DFT results

compound & space group & method & remark & energy of mixing from LiLuTe2 and LiScTe2 in the P-3m1 structure [meV/atom] \\
\hline
trigonal Li3Lu2ScTe6 & P-31m, trigonal & hybrid DFT (HSE06) & doubtful: it includes the strain energy of another functional's geometry & 3.974 \\